Calculated properties

* LaCuAl2 [Cmcm]: DFT (r2SCAN) K0 80 GPa
* Al2KRbCl8 [R-3]: hybrid DFT (HSE06) theoretical minimum vertical gap between the valence and conduction bands 6.93 eV, theoretical band gap with SOC 6.91 eV
* Fe2CdCsCl8 [P-1]: hybrid DFT (HSE06) theoretical band gap Eg 1.21 eV
* Sr2Pd3InAs4 [P-4m2]: DFT (r2SCAN) n(Pd 4d) per atom summed over filled states 9.3, Pd 4d-band center vs. EF (occupied states) -3.33 eV, n(In 5s) per atom summed over filled states 1.1, In 5s-band center vs. EF (occupied states) -6.44 eV, n(In 5p) per atom summed over filled states 1.9, n(As 4s) per atom summed over filled states 1.7
* Cu2CaSrGe2 [P-3m1]: DFT (r2SCAN) R(450 nm) 54 %, R(550 nm) 65 %, R(633 nm) 57 %, R(650 nm) 55 %
* UAu2Rb2Te4 [C2/m]: r2SCAN+rVV10 U-projected spin moment magnitude from a calculation with spin-orbit coupling 2.12 Bohr magnetons
* Tl2CsBr8 [C2/m]: r2SCAN+rVV10 E_form -0.72 eV per atom
* TlZnEr [P6_3/mmc]: DFT (r2SCAN) K0 74 GPa